Simulation summary

When NaCuHfSe3 (space group Cmcm) is calculated with r2SCAN meta-GGA, the conduction-band effective mass is 0.53 m_e.
When PbHgBr₃ (lead mercury bromide) (space group C2/m) is calculated with r2SCAN meta-GGA, the conduction-band effective mass is 1.01 m_e.
When RbIn₄Br₅ (rubidium indium bromide) (space group P4/mmm) is calculated with r²SCAN, without spin-orbit coupling, the conduction-band effective mass is 0.33 m_e.
We ran r2SCAN meta-GGA on O3-type NaCrS2 (space group R-3m) and found that its conduction-band effective mass is 0.76 m_e.